Computed values

Calculations on a Ga atom (neighbours O at 1.76, 1.77 and 1.80 Å; nearest metal Ga at 3.07 Å; 2.54 Å from the defect) at an O vacancy (charge +2; the missing O was bonded to 1 In, 1 Ga and 1 Zn; nearest metals Zn at 1.9 Å, In at 2.2 Å, Ga at 2.5 Å, Ga at 3.2 Å and Ga at 3.3 Å) in low-density non-crystalline InGaZnO4 (mass density 4.75 g/cm³) with LAK ΔSCF on r2SCAN geometries (remark: not checked against measurements; a learned potential made the glass; without the cell's charged background, about 0.2 eV higher per unit of positive charge) yield a core-level Ga 2p binding-energy shift (relative to its element's mean in the defect-free film) of 0.93 eV.